Calculated properties

optB88-vdW//rev-vdW-DF2 gives adsorbed CH₂CH on the Si-terminated (011) facet of IrSi (axes chosen so that b < a < c) (remark: the same calculation in rev-vdW-DF2 missed its lab check) a formation energy referenced to gas-phase CH₄ and H₂ of 1.80 eV.

optB88-vdW//rev-vdW-DF2 gives Co(CO) adsorbed on a silicon-terminated CoSi₂(111) slab precovered with 2.7 cobalt atoms per nm² (1.12 nm² cell) (remark: the same calculation in rev-vdW-DF2 missed its lab check on clean surfaces) a formation energy relative to Co(s), CH₄(g), H₂O(g) and H₂(g) of 0.75 eV and a change in adsorbate binding energy from the clean surface (positive = weakened, negative = strengthened) of 0.31 eV.